Within DFT (r2SCAN), the (100) facet of TaNiP (space group Pnma, orthorhombic) (12.1 Å thick film) is found to have a γ_surf of 2.57 J/m2.
Within hybrid DFT (HSE06), the (112̄0) facet of CrMoCN (space group P3m1, trigonal) (5.6 Å thick film) (remark: doubtful: it includes the strain energy of another functional's geometry) is found to have a γ_surf of 3.04 J/m2.
The (010) facet of Co₅PdNi₆ (space group Cmmm, orthorhombic) (10.4 Å thick film) was studied in DFT (r2SCAN), where its γ_surf equals 2.52 J/m2.
Within DFT (r2SCAN), the (010) facet of Mg₂Cd₃Se₂Te₃ (space group Imm2, orthorhombic) (8.9 Å thick film) is found to have a γ_surf of 0.34 J/m2.
Within DFT (PBEsol), the (010) facet of Cs₂Cd₂SnTe₄ (space group C2/m, monoclinic) (7.0 Å thick film) is found to have a γ_surf of 0.35 J/m2.
Within hybrid DFT (HSE06), the (100) facet of AuAsTe (space group C2/m, monoclinic) (11.9 Å thick film) (remark: doubtful: it includes the strain energy of another functional's geometry) is found to have a γ_surf of 0.13 J/m2.
Within hybrid DFT (HSE06), the (112̄0) facet of K₃Cl₂I (space group P3̄m1, trigonal) (4.6 Å thick film) is found to have a γ_surf of 0.18 J/m2.
Within WC, the (11-20) surface of GeSi5C2 (space group P3m1) (8.4 Å film) (remark: doubtful: it includes the strain energy of another functional's geometry) is found to have a γ_surf of 0.67 J/m2.
Within DFT (PBEsol), the (001) facet of PdAu₂Al₆ (space group Immm, orthorhombic) (12.6 Å thick film) is found to have a γ_surf of 1.30 J/m2.
Within DFT (r2SCAN), the (112̄0) facet of Fe₃Co₅ (space group P3m1, trigonal) (4.9 Å thick film) is found to have a γ_surf of 2.19 J/m2.
Within DFT-LDA, the (110) facet of galena (PbS) (space group Fm3̄m, cubic) (12.5 Å thick film) (remark: doubtful: it includes the strain energy of another functional's geometry) is found to have a γ_surf of 0.50 J/m2.
Within hybrid DFT (HSE06), the (100) surface of Au2Ag (space group Cmcm) (6.1 Å film) (remark: doubtful: it includes the strain energy of another functional's geometry) is found to have a γ_surf of 0.95 J/m2.
Within DFT (PBEsol), the (112̄0) facet of Y₂PTe (space group R3̄m, rhombohedral) (6.1 Å thick film) is found to have a γ_surf of 1.25 J/m2.
The (112̄0) facet of Co₃PtCu₃ (space group R3m, rhombohedral) (3.8 Å thick film) was studied in MACE-MPA-0 (machine-learned potential), where its γ_surf equals 1.84 J/m2.
The (100) facet of Y₄Ru₃Ni (space group I4/mmm, tetragonal) (7.1 Å thick film) was studied in HISS (remark: doubtful: it includes the strain energy of another functional's geometry), where its γ_surf equals 1.77 J/m2.
Within DFT (PBEsol), the (001) facet of Cs₄CaF₅ (space group I4/m, tetragonal) (9.0 Å thick film) is found to have a γ_surf of 0.19 J/m2.
Within MACE-MPA-0 (machine-learned potential), the (100) facet of CrFeCo₂ (space group I4̄m2, tetragonal) (3.5 Å thick film) is found to have a γ_surf of 2.37 J/m2.
The (100) facet of Pd₃In (space group Pmmn, orthorhombic) (9.2 Å thick film) was studied in DFT (r2SCAN), where its γ_surf equals 1.30 J/m2.
Within vdW-DF-C09, the (001) facet of Zr₂NiCu (space group P2₁/m, monoclinic) (11.9 Å thick film) (remark: doubtful: it includes the strain energy of another functional's geometry) is found to have a γ_surf of 2.54 J/m2.
The (110) facet of La₄YAu₅ (space group P4/mmm, tetragonal) (10.4 Å thick film) was studied in DFT (r2SCAN), where its γ_surf equals 0.81 J/m2.
The (110) facet of Nb₂CN (space group Cmc2₁, orthorhombic) (12.4 Å thick film) was studied in hybrid DFT (HSE06) (remark: doubtful: it includes the strain energy of another functional's geometry), where its γ_surf equals 2.66 J/m2.
Within DFT-LDA, the (110) facet of Zr₂NbAg (space group P4/mmm, tetragonal) (7.2 Å thick film) (remark: doubtful: it includes the strain energy of another functional's geometry) is found to have a γ_surf of 2.05 J/m2.
The (11-20) surface of Na3LaCl6 (space group R-3) (10.5 Å film) was studied in hybrid DFT (HSE06), where its γ_surf equals 0.26 J/m2.
The (001) facet of UPO₄Cl (space group Cmcm, orthorhombic) (7.0 Å thick film) was studied in SevenNet-l3i5 (machine-learned potential), where its γ_surf equals 0.34 J/m2.
Within BEEF-vdW, the (110) surface of Sr2HgAsSb (space group Cmc21) (8.8 Å film) (remark: doubtful: it includes the strain energy of another functional's geometry) is found to have a γ_surf of 0.68 J/m2.
The (100) surface of SrS3 (space group Aea2) (16.9 Å film) was studied in DFT (r2SCAN), where its γ_surf equals 0.33 J/m2.
Within HSE12s, the (001) surface of Ta5NbMo6 (space group Immm) (6.8 Å film) (remark: doubtful: it includes the strain energy of another functional's geometry) is found to have a γ_surf of 3.18 J/m2.
The (100) surface of In3Ga2As2Sb3 (space group I-4m2) (4.4 Å film) was studied in SOGGA (remark: doubtful: it includes the strain energy of another functional's geometry), where its γ_surf equals 0.44 J/m2.
The (101̄1) facet of La₂Al₂Se (space group R3̄m, rhombohedral) (14.9 Å thick film) was studied in optB88-vdW (remark: doubtful: it includes the strain energy of another functional's geometry), where its γ_surf equals 1.30 J/m2.
The (001) facet of Mg₂Y₆C (space group C2/m, monoclinic) (11.4 Å thick film) was studied in PET-OMat-S (machine-learned potential), where its γ_surf equals 0.73 J/m2.
Within PET-MAD-S 1.6 (machine-learned potential), the (110) facet of Mg₃BN₃ (space group P4/mmm, tetragonal) (6.5 Å thick film) is found to have a γ_surf of 0.86 J/m2.
Within DFT (r2SCAN), the (001) facet of RuSnSe (space group P2₁/c, monoclinic) (8.8 Å thick film) is found to have a γ_surf of 0.79 J/m2.